First-principles data

| Formula | Symmetry | System | Method | Result |
|---|---|---|---|---|
| (001)-oriented monoclinic ordered Ge₀.₄Si₀.₆ surface | No. 15 | H-capped slab of thickness 9.3 Å | LAK | IP 5.03 eV |
| NbZrTi2As2 | Cmcm | - | PBEsol | calculated VBM–CBM gap 0.00 eV |